Computed values

Compound & Space group & Case & Method & Remark & Result \\
\hline
the reaction Ti(NH3)Br3* → Ti(NH2)Br3* + H* on N/Ti-terminated TiN(100) & - & - & rev-vdW-DF2 & - & N-H distance in the transition state (breaking bond) 1.37 Å; magnitude of the transition state's imaginary frequency (rigid slab) 1421 cm-1; net Bader charge on the adsorbate in the transition state -0.41 e; zero-point correction to the forward barrier -0.13 eV \\
InGaZnO$_4$ (IGZO) & P2/m & O$_{i}$ defect, Ga and Zn ordered in rows, charge -1, spin 1/2, about Cs symmetry, nucleus: O with 1 Ga at 1.82 Å, 1 O at 2.08 Å, 2 Zn at 2.15 to 2.17 Å and 1 In at 2.31 Å, 2.08 Å from the atom with the most spin & DFT-HSE06 & this charge is never the stable one; the state is in doubt & principal ¹⁷O hyperfine value (smallest in size) -19.6 MHz; principal ¹⁷O hyperfine value (middle in size) -19.7 MHz; principal ¹⁷O hyperfine value (largest in size) -246 MHz; core-polarization part of the isotropic ¹⁷O hyperfine coupling 65.1 MHz \\
Si-terminated PtSi(011) slab (axes b < a < c) carrying adsorbed CH$_3$I & - & - & r2SCAN+rVV10//rev-vdW-DF2 & the same calculation in rev-vdW-DF2 missed its lab check on binding energies & harmonic free energy of adsorption at 10 Pa (200 °C) 0.43 eV; harmonic free energy of adsorption at 10 Pa (300 °C) 0.64 eV; harmonic free energy of adsorption at 10 Pa (400 °C) 0.85 eV \\
Pca2₁ ZrO$_2$ with 6.25% Ce on the cation sites & - & (001) film at -1% biaxial strain, one quasi-random Zr30Ce2O64 cell, single domain, axis 1 the long one and 3 along the polarization as counted from fluorite & DFT (LDA) & not checked against measurements & piezoelectric constant e33 -1.61 C/m²; piezoelectric constant e31 -0.77 C/m²; piezoelectric constant e32 -1.76 C/m²; piezoelectric constant e15 -0.03 C/m²; piezoelectric constant e24 0.86 C/m² \\
single Bi atom adsorbed on a suspended h-BN monolayer & - & - & r2SCAN+rVV10 + SOC & the conduction band edge is a weakly bound state; its spin or shape changed in this method; such values missed their lab check & transition level below conduction band (+1/0) 5.04 eV \\
gas-phase dissociative ionization e⁻ + BCl(OEt) → B(OEt) + Cl⁺ + 2 e⁻ & - & - & CCSD(T)//ωB97X-D3(BJ) & not checked against measurements & thermochemical threshold energy at 0 K 15.95 eV \\
amorphous In-Ga oxide (In:Ga = 1:2) & - & O atom (bonded to 1 In and 2 Ga at 1.85 to 2.23 Å), defect-free, quenched sample 2 & r2SCAN with semicore states & such values missed their lab check; a learned potential made the glass & quadrupole coupling C_Q of ¹⁷O 6.43 MHz \\
Zn-doped polar orthorhombic ZrO$_2$ (Pca2₁) with Zn on 6.25% of cation sites and charge-compensating vacancies on 3.12% of O sites & - & stress-free, one quasi-random Zr30Zn2O62 cell, lowest unconstrained path found for polarization reversal in 32 formula units & DFT-PBEsol & not checked against measurements & switching barrier 8.1 meV per formula unit \\
Al(C2H5)2* + RuF5* → Al(C2H5)2F* + RuF4* step on the (100) surface of RuAl with Al termination & - & - & harmonic transition-state theory on rev-vdW-DF2 & this method missed its lab check on barriers; a lower minimum lies just before the saddle & log10 of the forward rate constant in s⁻¹ (200 °C, per site at unit coverages) 10.3; log10 of the forward rate constant in s⁻¹ (300 °C, per site at unit coverages) 10.9; log10 of the forward rate constant in s⁻¹ (400 °C, per site at unit coverages) 11.3 \\
gas-phase ion-pair formation e⁻ + SeH(iPr) → Se(iPr)⁺ + H⁻ + e⁻ & - & - & CCSD(T)//ωB97X-D3(BJ) & not checked against measurements & thermochemical threshold energy at 0 K 11.06 eV \\
Pca2₁ ZrO$_2$ with 25% Ce on the cation sites & - & stress-free, one quasi-random Zr24Ce8O64 cell & r2SCAN+rVV10 & the polar phase is strongly distorted & mean Bader charge of Ce 2.41 e; mean Bader charge of Zr 2.69 e; mean Bader charge of O -1.31 e \\
the gas-phase dissociative electron attachment e⁻ + CrO2(OH) → CrO2⁻ + OH & - & - & B2GP-PLYP-D3(BJ)//ωB97X-D3(BJ) & not checked against measurements; the double hybrid and the other functionals disagree; spin-contaminated & thermochemical threshold energy at 0 K 0.49 eV \\
a-Al$_2$O$_3$ with an OH site density of 7.2 sites/nm² & - & reaction O-H* + MoOCl4 → O-MoOCl3* + HCl at a full inhibitor layer of bis(dimethylamino)dimethylsilane (bound by SiMe2(NMe2)2 + H* → SiC4H12N* + C2H7N; 1.8 per nm²), 1.11 nm² cell & rev-vdW-DF2//r2SCAN+rVV10 & not checked against measurements; one patch of a glass that a learned potential made; the slab has a lower form & reaction energy (from the separated reactants to the separated products) -0.21 eV \\
Al substituting for Cu in amorphous Cu$_{50}$Zr$_{50}$ & - & mean over sites & DFT-r2SCAN & not checked against measurements; a learned potential made the glass; only 1 site gave a value; sites were chosen for an easy hop of the host's atom & binding energy to a neighbouring Cu vacancy (positive if they attract) 0.03 eV \\
Mn at a Σ = 11 (113)[1-10] symmetric tilt GB in body-centred cubic Mo & - & substituting on the most compressed Mo site, one solute atom per 0.99 nm² & DFT-r2SCAN & this method missed its lab check & segregation energy from a substitutional site in bulk Mo (negative if bound) -0.69 eV \\
HfI$_3$⁺ + I + 2e⁻ channel in electron ionization of gaseous HfI$_4$ & - & - & CCSD(T)//ωB97X-D3(BJ) & not checked against measurements & thermochemical threshold energy at 0 K 10.93 eV \\
gas-phase oxidative addition Ru(cymene) + NH3 → RuH(cymene)(NH2) & - & cymene: p-cymene & ωB97M-V//ωB97X-D3(BJ) (ωB97X-V for some structures) & this method missed its lab check on activation energies & activation enthalpy at 298 K (from separated reactants, singlet path) 26.6 kJ/mol \\
B33 ZrNi & Cmcm & r2SCAN structure, axes a < c < b & r2SCAN + SOC & the lattice has imaginary phonons at 295 K in one or more functionals & ballistic conductance per area (across the (111) plane) 0.507 ×10¹⁵ S/m² \\
Ti(cyclo[CCHCHCHCH]) adsorbed on Si-terminated TiSi(210) (axes b < c < a) & - & - & rev-vdW-DF2 & - & shortest bond from adsorbate Ti to surface Si 2.41 Å; shortest bond from adsorbate Ti to surface Ti 2.85 Å; shortest bond from adsorbate C to surface Si 1.93 Å; shortest bond from adsorbate C to surface Ti 2.45 Å; longest Ti-C bond length within the adsorbate 2.40 Å; longest C-C bond length within the adsorbate 1.46 Å \\
unsupported (101) thin film of I41/amd anatase TiO$_2$ with a thickness of 4 metal-atom layers & - & at +2% biaxial strain, bare & r2SCAN on r2SCAN+rVV10 geometries & not checked against measurements; these methods wrongly put other TiO2 phases below rutile & energy relative to the bulk rutile (P42/mnm) phase without strain 198.8 meV per cation; energy of the equally strained crystal that it was cut from relative to the bulk rutile (P42/mnm) phase without strain -23.5 meV per cation \\
wurtzite GaN alloyed with Li and Ti at 2.08% and 4.17% of the cation sites, respectively & - & stress-free, one quasi-random Ga45Ti2LiN48 cell & DFT-r2SCAN & the same calculation in r2SCAN+rVV10 missed its lab check & optical permittivity perpendicular to c 5.52; optical permittivity along c 5.71 \\
amorphous Hf2Si2O5N2 & - & reaction Hf-O + HF → Hf-F + H-O of one molecule with one Hf-O bond, at one 2.02 Å bond picked for a low transition state, with the attacked Hf bonded to 6 O, and the leaving O to 2 Hf at an angle of 104° to the bond & r2SCAN+rVV10 & a learned potential made the glass; other bonds change too; the molecule falls apart with no barrier; the attacked bond doesn't fully break; includes a lasting rearrangement of the glass & zero-point correction to the reaction energy (from the free gas and the empty glass) 0.10 eV \\
amorphous In-Ga-Zn oxide (In:Ga:Zn = 3:1:2) & - & O atom (bonded to 2 In and 1 Zn; 3.06 Å from the defect) at interstitial H (charge -1; as a hydroxyl; nearest metals Ga at 2.5 Å, In at 2.8 Å, Zn at 2.8 Å, Zn at 3.2 Å and Ga at 3.3 Å) & DFT-r2SCAN & such values missed their lab check; a learned potential made the glass; it may ionize in a larger cell; metals trap two of the electrons, and in HSE06 such forms are almost never as stable as charge +1 & quadrupole coupling C_Q of ¹⁷O -4.98 MHz; field-gradient asymmetry η 0.83 \\
4H-silicon carbide & - & Ni$_{Si}$ defect, 4H polytype, charge 0, spin 1, on the hexagonal site of Si, about Cs symmetry, nucleus: C with 4 Si at 1.88 to 1.89 Å, 4.75 Å from the atom with the most spin & r2SCAN on HSE06 geometries & in a test radical the isotropic part was over 25% off the all-electron value & isotropic ¹³C hyperfine coupling a 6.42 MHz; axial ¹³C hyperfine coupling b (A∥ = a + 2b) 1.31 MHz \\